DFT results

With HSE06, we obtain for Nb on Hf's site next to a vacancy of O in monoclinic HfO2 in P21/c (on the O site with 4 Hf neighbours at a mean 2.20 Å, net spin 0 μB at charge +1 and 1 μB at charge 0) (remark: such values missed their lab check) an E_rel (q = +1, from the q = 0 geometry) of 0.84 eV, a Huang–Rhys factor in charge state +1, starting from the geometry of charge state 0 of 18, an effective phonon energy ħΩ in charge state +1, along the +1/0 configuration coordinate of 38 meV, an E_rel (q = 0, from the q = +1 geometry) of 0.83 eV, a Huang–Rhys factor in charge state 0, starting from the geometry of charge state +1 of 18 and an effective phonon energy ħΩ in charge state 0, along the +1/0 configuration coordinate of 37 meV.
With HISS, we obtain for P on N's site in β-Si3N4 in P63/m (on the N site with 3 Si neighbours at a mean 1.73 Å, net spin 0 μB at charge +2 and 1 μB at charge +1) (remark: one charge is never the lowest (negative U); such values missed their lab check) an E_rel (q = +2, from the q = +1 geometry) of 1.88 eV, a Huang–Rhys factor in charge state +2, starting from the geometry of charge state +1 of 27, an effective phonon energy ħΩ in charge state +2, along the +2/+1 configuration coordinate of 66 meV, an E_rel (q = +1, from the q = +2 geometry) of 2.25 eV, a Huang–Rhys factor in charge state +1, starting from the geometry of charge state +2 of 69 and an effective phonon energy ħΩ in charge state +1, along the +2/+1 configuration coordinate of 30 meV.
Calculations on Cd at an interstitial site in elemental silicon (Si) (net magnetization 1 μB (q = +1), 0 μB (q = 0), metastable geometry for q = 0) with r²SCAN (remark: one charge is never the lowest (negative U); such values missed their lab check) yield an E_rel (q = +1, from the q = 0 geometry) of 0.01 eV, a Huang–Rhys factor in charge state +1, starting from the geometry of charge state 0 of 0.21, an effective phonon energy ħΩ in charge state +1, along the +1/0 configuration coordinate of 32 meV, an E_rel (q = 0, from the q = +1 geometry) of 0.01 eV, a Huang–Rhys factor in charge state 0, starting from the geometry of charge state +1 of 0.20 and an effective phonon energy ħΩ in charge state 0, along the +1/0 configuration coordinate of 32 meV.
Calculations on Pt on Si's site in alpha-quartz SiO2 in P3221 (net spin 1 μB at charge +1 and 2 μB at charge 0) with HISS (remark: the spin is unsure; a lower electronic state was found; such values missed their lab check) yield an E_rel (q = +1, from the q = 0 geometry) of 1.18 eV, a Huang–Rhys factor in charge state +1, starting from the geometry of charge state 0 of 43, an effective phonon energy ħΩ in charge state +1, along the +1/0 configuration coordinate of 21 meV, an E_rel (q = 0, from the q = +1 geometry) of 1.48 eV, a Huang–Rhys factor in charge state 0, starting from the geometry of charge state +1 of 44 and an effective phonon energy ħΩ in charge state 0, along the +1/0 configuration coordinate of 28 meV.
Calculations on Fe at an interstitial site in 4H-carborundum in P63mc (net magnetization 2 μB (q = 0), 1 μB (q = -1)) with HSE06 (remark: such values missed their lab check) yield an E_rel (q = 0, from the q = -1 geometry) of 0.43 eV, a Huang–Rhys factor in charge state 0, starting from the geometry of charge state -1 of 9.6, an effective phonon energy ħΩ in charge state 0, along the 0/-1 configuration coordinate of 38 meV, an E_rel (q = -1, from the q = 0 geometry) of 0.45 eV, a Huang–Rhys factor in charge state -1, starting from the geometry of charge state 0 of 10 and an effective phonon energy ħΩ in charge state -1, along the 0/-1 configuration coordinate of 38 meV.